Computed values

Formula & Space group & System & Method & Remark & Boron-11 hyperfine tensor eigenvalue closest to zero [MHz] & Intermediate-magnitude principal value of A(¹¹B) [MHz] & Boron-11 HFC principal value (largest in magnitude) [MHz] & Part of the ¹¹B hyperfine constant a_iso due to core-electron spin polarization [MHz] \\
\hline
h-BN & P63/mmc & C on N's site next to a vacancy of N, at the measured lattice, charge +1, spin 1/2, about Cs symmetry, nucleus: B with 2 N at 1.43 to 1.44 Å and 1 C at 1.51 Å, 1.51 Å from the atom with the most spin & DFT-HSE06 & in a test radical the isotropic part was over 25% off the all-electron value & -17.8 & -19.0 & -23.7 & 0.08 \\